Simulation summary

* Ba3InGaSn2 (Imm2), (001) surface, ending in Ba over Sn and Ga and, on the other side, ending in Ba over Sn and In: r2SCAN meta-GGA γ$_{avg}$ 0.30 J/m^2, directionally averaged mean tensile surface stress f 0.6 N/m
* Hf3NbAl8 (R3m), (01-12) surface, ending in 6 Al over 2 Hf and, on the other side, ending in HfNb over 2 Al: r2SCAN meta-GGA γ$_{avg}$ 1.55 J/m^2, directionally averaged mean tensile surface stress f 2.1 N/m
* Y4Se2S (R-3m), (10-11) surface, ending in Se over Y and S and, on the other side, ending in Y over Se and Y: r2SCAN+rVV10 γ$_{avg}$ 1.17 J/m^2, directionally averaged mean tensile surface stress f 0.8 N/m
* MgSi$_{23}$ (Pm-3n, No. 223), (100) surface plane, top layer Mg (out of MgSi$_{6}$), then 2 Si and, on the other side, top layer 6 Si (out of MgSi$_{6}$), then 2 Si: r2SCAN meta-GGA γ$_{avg}$ 1.16 J/m^2, directionally averaged mean tensile surface stress f -0.6 N/m
* Y3Mg2Au3In (Amm2), (010) surface, ending in Au over Y and, on the other side, ending in Mg over YAuIn: r2SCAN meta-GGA γ$_{avg}$ 1.19 J/m^2, directionally averaged mean tensile surface stress f 0.8 N/m
* Sr$_{3}$Al$_{2}$Ge$_{4}$ (C2/m, No. 12), (100) surface plane, top layer Sr, then SrGe and, on the other side, top layer SrGe, then AlGe: r2SCAN meta-GGA γ$_{avg}$ 0.80 J/m^2, directionally averaged mean tensile surface stress f 0.4 N/m
* ZnInGaSe$_{4}$ (I-4, No. 82), (110) surface plane, top layer a half layer of InSe$_{2}$, then Se: r2SCAN+rVV10 γ$_{avg}$ 0.69 J/m^2, filled surface-state level above E$_{v}$ 0.59 eV, directionally averaged mean tensile surface stress f 0.1 N/m
* Y$_{2}$PtSi$_{3}$ (P6/mmm, No. 191), (10-10) surface plane, top layer PtSi, then 2 Si and, on the other side, top layer 2 Y, then PtSi: r2SCAN meta-GGA γ$_{avg}$ 1.89 J/m^2, directionally averaged mean tensile surface stress f 0.6 N/m
* Mg$_{5}$CrRh$_{6}$ (Immm, No. 71), (011) surface plane, top layer Mg, then Rh, Mg and Rh and, on the other side, top layer Rh, then Mg and Rh: r2SCAN meta-GGA γ$_{avg}$ 1.88 J/m^2, directionally averaged mean tensile surface stress f 1.1 N/m
* Cd$_{2}$ZnSe$_{3}$ (Imm2, No. 44), (132) surface plane, top layer Se, then Cd$_{2}$ZnSe: r2SCAN+rVV10 γ$_{avg}$ 0.49 J/m^2, directionally averaged mean tensile surface stress f 0.3 N/m
* Ti3O (P312), (0001) surface, ending in 3 Ti over 3 Ti and, on the other side, ending in 2 O over 3 Ti: r2SCAN meta-GGA γ$_{avg}$ 2.04 J/m^2, directionally averaged mean tensile surface stress f 0.0 N/m
* SrCaPd$_{2}$Zn (Imm2, No. 44), (001) surface plane, top layer Sr, then Pd$_{2}$Zn and, on the other side, top layer Ca, then Pd$_{2}$Zn: r2SCAN meta-GGA γ$_{avg}$ 0.71 J/m^2, directionally averaged mean tensile surface stress f 1.5 N/m